Within HSE06, Li4CdN2 in C2/m (-1.2% biaxial strain in the (0001) plane) (remark: doubtful) is found to have a me* of 0.55 m_e.
Within HSE06, PbFCl-type CaFCl (+1.2% equibiaxial strain in (001)) (remark: without LO-TO splitting) is found to have a top zone-centre optical mode of 334 cm-1.
Hf4SnS7Se3 in P3m1 was studied in PET-OMAD-S+D3(BJ) (machine-learned potential), where its incompressibility equals 46 GPa.
Within PBEsol, Fe₇Al₂ in P-3m1 is found to have a net magnetic moment μ of 1.6 Bohr magnetons per atom.